{"compound": "WO(P₂O₇)", "space_group": "No. 12", "method": "r²SCAN+rVV10 with independent particles and HSE06's gap, at 589 nm", "Δn at 589 nm (for hν < direct E_g)": 0.107, "n at 589 nm (for ħω < direct E_g)": 1.91}
{"compound": "TeSeO₄", "space_group": "No. 46", "method": "r²SCAN with independent particles and HSE06's gap, at 589 nm", "Δn at 589 nm (for hν < direct E_g)": 0.326, "n at 589 nm (for ħω < direct E_g)": 2.14}
{"compound": "CdSiSe₂S", "space_group": "No. 20", "method": "r²SCAN with independent particles and HSE06's gap, at 589 nm", "Δn at 589 nm (for hν < direct E_g)": 0.050, "n at 589 nm (for ħω < direct E_g)": 2.47}
{"compound": "B2S3", "space_group": "P63/m", "method": "r²SCAN+rVV10 with independent particles and HSE06's gap, at 589 nm", "Δn at 589 nm (for hν < direct E_g)": 0.767, "n at 589 nm (for ħω < direct E_g)": 2.34}
{"compound": "Ca₂PCl", "space_group": "No. 166", "method": "r²SCAN+rVV10 with independent particles and HSE06's gap, at 589 nm", "Δn at 589 nm (for hν < direct E_g)": 0.128, "n at 589 nm (for ħω < direct E_g)": 2.50}
{"compound": "Rb4Na2Zn2O5", "space_group": "C2/m", "method": "r²SCAN+rVV10 with independent particles and HSE06's gap, at 589 nm", "Δn at 589 nm (for hν < direct E_g)": 0.097, "n at 589 nm (for ħω < direct E_g)": 1.80}
{"compound": "Hg₈Sb₃O₄F₁₅", "space_group": "No. 2", "method": "r²SCAN with independent particles and HSE06's gap, at 589 nm", "Δn at 589 nm (for hν < direct E_g)": 0.233, "n at 589 nm (for ħω < direct E_g)": 1.92}
{"compound": "beta-SnF2", "space_group": "P212121", "method": "r²SCAN with independent particles and HSE06's gap, at 589 nm", "Δn at 589 nm (for hν < direct E_g)": 0.044, "n at 589 nm (for ħω < direct E_g)": 1.86}